DFT results

According to the Boltzmann equation for a metal (on r²SCAN's electron-phonon coupling, with PBEsol's spin-orbit correction), ScHf3 in P63/mmc has a conduction-electron mean free path at room temperature calculated with r2SCAN plus any correction for spin-orbit interaction of 5.0 nm, a phonon-limited electrical resistivity at room temperature (r2SCAN, including any spin-orbit correction) of 47.50 μΩ·cm, an electrical resistivity of a square nanowire 8 nm wide at room temperature (r2SCAN, with any SOC correction) of 53.3 μΩ·cm, a τ_Drude (300 K, r2SCAN, SOC-corrected where applicable) of 11.0 fs, a resistivity anisotropy ρ_max/ρ_min (r2SCAN, with any spin-orbit correction) of 1.02 and a minimum over directions of the phonon-limited resistivity ρ at room temperature (r2SCAN, with SOC correction if any) of 47.12 μΩ·cm.
At the the Boltzmann equation for a metal (on r²SCAN's electron-phonon coupling, with PBEsol's spin-orbit correction) level, HfTaC2 in #166 shows a conduction-electron mean free path at room temperature calculated with r2SCAN plus any correction for spin-orbit interaction of 6.2 nm, an electron-phonon resistivity ρ_e-ph at room temperature of 17.02 μΩ·cm, an electrical resistivity of a square nanowire 8 nm wide at room temperature (r2SCAN, with any SOC correction) of 30.4 μΩ·cm, a τ_Drude (300 K, r2SCAN, SOC-corrected where applicable) of 7.0 fs, a resistivity anisotropy ρ_max/ρ_min (r2SCAN, with any spin-orbit correction) of 1.12 and a minimum over directions of the phonon-limited resistivity ρ at room temperature (r2SCAN, with SOC correction if any) of 15.83 μΩ·cm.